Compound & Space group & System & Functional & Remark & Result \\
\hline
alpha-Al$_2$O$_3$ & R-3c & complex formed by a Hf atom occupying an Al lattice site and a C atom occupying an O lattice site, charge -1, atom: Al with 1 C at 1.85 Å and 5 O at 1.88 to 2.07 Å, 1.9 Å from the defect & HSE06 ΔSCF on r²SCAN geometries & such values missed their lab check, which had only other elements & ΔE$_B$(Al 2p) relative to the perfect crystal -1.66 eV \\
zinc-blende AlAs & F-43m & Zn on Al's site, charge -1, atom: Al with 4 As at 2.43 to 2.47 Å, 4.0 Å from the defect & HSE06 ΔSCF on r²SCAN geometries & such values missed their lab check, which had only other elements; one k-point can split like atoms by about 0.3 eV & ΔE$_B$(Al 2p) relative to the perfect crystal -0.37 eV \\
slab of Al$_{0.25}$Ga$_{0.75}$N with Si$_3$N$_4$-covered polar faces & - & Al atom (bonded to 1 H at 1.75 Å and 4 N at 1.93 to 2.00 Å; bonded to the added H; 3.2 Å into the Al0.25Ga0.75N from the interface at the metal face (0001) of Al0.25Ga0.75N) at interstitial H (charge -1; 2.6 Å into the Al0.25Ga0.75N from the interface at the metal face (0001) of Al0.25Ga0.75N) in a stack & r²SCAN ΔSCF on HSE06 geometries & atoms' shifts narrowly missed their lab check; one small model of the interface; the frozen core made Al's shifts 12% off in test molecules & Al 2p XPS chemical shift relative to the average binding energy inside defect-free Al$_{0.25}$Ga$_{0.75}$N -0.75 eV \\
Mo/a-Al$_2$O$_3$/Mo junction with (110)-oriented electrodes & - & Al atom (bonded to 4 O at 1.83 to 2.01 Å and 2 Mo at 2.80 to 3.14 Å; 2.4 Å into the amorphous Al2O3 from the electrode's outer plane) in a stack & PBEsol ΔSCF on r²SCAN geometries & atoms' shifts narrowly missed their lab check; one small model of the interface; the stack has a lower, rebuilt form; the shift's zero is unsure by a few tenths of an eV; the frozen core made Al's shifts 12% off in test molecules & Al 2p XPS chemical shift referenced to the average binding energy of amorphous Al$_2$O$_3$ sites 3 to 5.5 Å from the metal -1.00 eV; initial-state contribution to the Al 2p core-level shift relative to the mean line in the amorphous Al$_2$O$_3$ at 3 to 5.5 Å from the metal -0.06 eV; Al 2p binding-energy shift due to final-state effects (reference: average line in amorphous Al$_2$O$_3$, 3 to 5.5 Å from the metal) -0.94 eV \\
a-Al$_2$O$_3$ on a-InGa$_3$Zn$_2$O$_8$ & - & Al atom (bonded to 5 O at 1.76 to 2.04 Å; 2.2 Å from the defect's centre; 2.5 Å into the amorphous Al2O3 from the interface) at an O vacancy (charge +2; 1.9 Å into the amorphous Al2O3 from the interface) in a stack & PBEsol ΔSCF on HSE06 geometries & atoms' shifts narrowly missed their lab check; one small model of the interface; the frozen core made Al's shifts 12% off in test molecules & Al 2p BE shift (reference: mean peak position inside the amorphous Al$_2$O$_3$, defect absent) 1.29 eV; Al 2p binding energy shift due to initial-state effects, relative to the line averaged over the interior of the amorphous Al$_2$O$_3$ before the defect is introduced 1.39 eV; Al 2p CLS, screening part (ref. mean line inside defect-free a-Al$_2$O$_3$) -0.10 eV \\
a-Al$_2$O$_3$ on a-SiO$_2$ & - & Al atom (bonded to 5 O at 1.74 to 1.90 Å; 2.5 Å from the defect's centre; 4.8 Å into the amorphous Al2O3 from the interface) at an O vacancy (charge +2; 3.7 Å into the amorphous Al2O3 from the interface) in a stack & HSE06 ΔSCF & atoms' shifts narrowly missed their lab check; one small model of the interface; includes a wider rearrangement of the stack; the frozen core made Al's shifts 12% off in test molecules & Al 2p BE shift (reference: mean peak position inside the amorphous Al$_2$O$_3$, defect absent) 0.95 eV \\
amorphous Al2O3 on amorphous In3GaZn2O8 & - & Al atom (bonded to 4 O at 1.74 to 1.84 Å; 2.1 Å from the defect's centre; 5.0 Å into the amorphous Al2O3 from the interface) at an O vacancy (charge 0; 5.2 Å into the amorphous Al2O3 from the interface) in a stack & PBEsol ΔSCF on HSE06 geometries & atoms' shifts narrowly missed their lab check; one small model of the interface; the frozen core made Al's shifts 12% off in test molecules & Al 2p core-level shift (CLS) referenced to the same atom in the defect-free cell -0.15 eV; initial-state term of ΔE$_B$(Al 2p) relative to the same atom in the defect-free model 0.14 eV; final-state (screening) contribution to the Al 2p binding energy shift relative to the same atom in the defect-free structure -0.29 eV \\
wurtzite GaN & P6$_3$mc & complex formed by a Sc atom occupying a Ga lattice site and an Al atom occupying a Ga lattice site, charge 0, atom: Al with 4 N at 1.88 to 1.91 Å, part of the defect & r²SCAN ΔSCF & such values missed their lab check, which had only other elements & Al 2p core-level binding energy shift relative to substitutional Al on the Ga site in charge state 0 -0.06 eV; initial-state contribution to the Al 2p core-level shift relative to substitutional Al on the Ga site in charge state 0 -0.05 eV; final-state contribution to the Al 2p core-level shift relative to Al on the Ga site in charge state 0 -0.01 eV \\